Computed values

HSE06 hybrid DFT run on monoclinic zirconia, La dopant on a Zr site next to a vacant O site, charge 0, spin 1/2, on the O site with 3 Zr at a mean 2.09 Å, about C1 symmetry, nucleus: Zr with 6 O at 2.03 to 2.28 Å, with the most spin (remark: hardly checked against measurements for such a metal; the orbital term is left out, and may be large; the isotropic part lacks core polarization) finished: Zr-91 spin-dipolar hyperfine constant A_dip (A∥ = A_iso + 2A_dip) = -14.6 MHz